When B2H6/bixbyite-In2O3(111) (clean surface) (adsorbed without dissociation, 0.56/nm²) is calculated with HSE06-D3//r2SCAN+rVV10 (remark: not checked against measurements; at best metastable, as a reacted form is lower in r2SCAN+rVV10), the E_ad (negative values indicate attraction to the surface) is -0.60 eV.
When HF on the α-cristobalite SiO2(101) facet with 4.9 F atoms per nm² (adsorbed without dissociation, 0.61/nm²) is calculated with RPBE-D3//r2SCAN+rVV10 (remark: not checked against measurements), the E_ad (negative values indicate attraction to the surface) is -0.16 eV.
When CH2CHCHCH2/Ru(0001) is calculated with optB88-vdW//rev-vdW-DF2 (remark: the same calculation in rev-vdW-DF2 missed its lab check), the adsorption energy, with more negative values meaning stronger binding is -2.27 eV and the E_form using CH4 gas and H2 gas as references is 2.43 eV.
When Si2H6 adsorbed on Si(100)-(2×1), with one Cl on each dimer atom (coverage 0.85 per nm², intact) is calculated with rev-vdW-DF2//r2SCAN+rVV10 (remark: not checked against measurements; at best metastable, as a reacted form is lower in r2SCAN+rVV10), the E_ad (negative values indicate attraction to the surface) is -0.22 eV.